First-principles data

BEEF-vdW predicts that grossite Al4CaO7 has a computed direct gap Eg^dir of 4.15 eV.
RPBE gives Ba3Bi2O9Te (P-3c1) a computed direct gap Eg^dir of 2.23 eV.